Calculated properties

compound & symmetry & case & functional & remark & result \\
\hline
tetragonal Pb2ZrHfO6 (lead zirconium hafnium oxide) & #99 & - & RPBE & - & direction-averaged hole mass mh (harmonic mean) 0.653 m_0 \\
monoclinic Sr2AlIn3S8 (strontium aluminum indium sulfide) & #6 & - & PBE+D3(BJ) & doubtful & direction-averaged hole mass mh (harmonic mean) 0.972 m_0 \\
Sc4AlInN6 & Cm & - & DFT-PBEsol & - & direction-averaged hole mass mh (harmonic mean) 0.327 m_0; excess enthalpy over a mechanical mixture of C2/m Sc2InN3 and C2/m Sc2AlN3 0.809 meV per atom \\
KLaC2O6 & Pmn21 & - & DFT-PBEsol & - & direction-averaged hole mass mh (harmonic mean) 2.134 m_0 \\
monoclinic Ta3NbO10 (tantalum niobium oxide) & #6 & - & DFT-PBE & doubtful & direction-averaged hole mass mh (harmonic mean) 5.207 m_0 \\
BAs & P3m1 & sheet, 2 layers & PW91 & doubtful & direction-averaged hole mass mh (harmonic mean) 0.352 m_0 \\
monoclinic In2Ga3AlP6 (indium gallium aluminum phosphide) & #6 & - & DFT-PBE & - & direction-averaged hole mass mh (harmonic mean) 0.195 m_0; excess enthalpy over a mechanical mixture of Pm Ga5AlP6 and Pm In5AlP6 17.06 meV per atom \\
monoclinic Sn2GeSi9 & #8 & - & WC & doubtful: the gap is so narrow that the bands may be inverted & direction-averaged hole mass mh (harmonic mean) 0.167 m_0 \\
trigonal LaScTe3 (lanthanum scandium telluride) & #156 & - & PBE+D3(BJ) & doubtful & direction-averaged hole mass mh (harmonic mean) 0.842 m_0 \\
monoclinic Zn4Cd4S4Se3Te & #6 & - & DFT-PBE & - & direction-averaged hole mass mh (harmonic mean) 0.238 m_0; excess enthalpy over a mechanical mixture of Pm Cd8S4Se3Te and Pm Zn8S4Se3Te 16.16 meV per atom \\
trigonal PtS2 (platinum sulfide) & #164 & free-standing 2D crystal, layer number N = 1 & DFT (LDA) & doubtful & direction-averaged hole mass mh (harmonic mean) 0.767 m_0 \\
orthorhombic NaAuCu2Hg2I8 & #22 & - & DFT-PBE & - & direction-averaged hole mass mh (harmonic mean) 0.496 m_0; excess enthalpy over a mechanical mixture of P222 AuCuHgI4 and P222 NaCuHgI4 5.827 meV per atom \\
rhombohedral LiSbO3 & #148 & - & DFT-PBE & doubtful & direction-averaged hole mass mh (harmonic mean) 3.608 m_0 \\
monoclinic Sc2In3AlN6 (scandium indium aluminum nitride) & #10 & - & DFT-PBEsol & doubtful & direction-averaged hole mass mh (harmonic mean) 0.603 m_0 \\
Na4TiSnO6 & C2 & - & r2SCAN+D3(BJ) & doubtful & direction-averaged hole mass mh (harmonic mean) 4.620 m_0 \\
rhombohedral InAlGa2O6 (indium aluminum gallium oxide) & #146 & - & PBE+D3(BJ) & doubtful & direction-averaged hole mass mh (harmonic mean) 1.619 m_0 \\
cubic InB3N4 & #215 & - & DFT-PBEsol & doubtful & direction-averaged hole mass mh (harmonic mean) 1.039 m_0 \\
monoclinic Hf2ZrS4Se2 & #12 & free-standing 2D crystal, layer number N = 1 & r2SCAN+D3(BJ) & - & direction-averaged hole mass mh (harmonic mean) 0.241 m_0 \\
2H-WSSe & #186 & free-standing 2D crystal, 3-layer slab & DFT-PBE & doubtful: the gap is so narrow that the bands may be inverted & direction-averaged hole mass mh (harmonic mean) 1.133 m_0 \\
orthorhombic Li2SeO4 & #63 & - & DFT-r2SCAN & - & direction-averaged hole mass mh (harmonic mean) 2.359 m_0 \\
Ba2GeSe2TeS & Pm & - & DFT-PBEsol & - & direction-averaged hole mass mh (harmonic mean) 0.407 m_0 \\
BeZn2S3 & P3m1 & - & DFT-PBEsol & - & direction-averaged hole mass mh (harmonic mean) 0.432 m_0 \\
CdI2-type MgI2 & - & - & r2SCAN+D3(BJ) & - & direction-averaged hole mass mh (harmonic mean) 0.757 m_0 \\
trigonal TiSnSi2O8 & #156 & - & DFT-PBEsol & - & direction-averaged hole mass mh (harmonic mean) 1.708 m_0; ω_max(Γ) of the simulation cell 1177 1/cm \\